Formula, Space group, Case, Method, Remark, Result
KCuHfSe3, Pnma, -, r²SCAN, -, compression modulus 36 GPa
MgMnGa₂N₄, #31, -, r²SCAN, the magnetic order is undecided, magnetization M 0.38 μB/atom
Sb₇Te (101̄7) surface, #166, -, r²SCAN+rVV10, -, surface energy 0.31 J/m^2
SeO₃, #167, -, r²SCAN+rVV10, -, magnetization M 0.00 μB/atom
Li₂Mg₃Ni₂AlO₈, #2, "neutral O vacancy, O-rich chemical potentials", r²SCAN+U, -, E_form 2.70 eV
HgTiO3, C2/c, -, r²SCAN, -, magnetization M 0.00 μB/atom
La2ZnO4, I4/mmm, (101) surface, r²SCAN, -, surface energy 0.91 J/m^2
Tl₂TiO₅, #62, -, r²SCAN, -, high-frequency dielectric constant ε∞ (r2SCAN) 6.35